r²SCAN predicts that KCaHfSbO₆ [F4̄3m] has an electrons per atom (filled shells, Sb 5p) of 1.0, a band centre from the valence band top (filled shells, Sb 5p) of -4.76 eV, an electrons per atom (filled shells, O 2p) of 5.1 and a band centre from the valence band top (filled shells, O 2p) of -2.15 eV.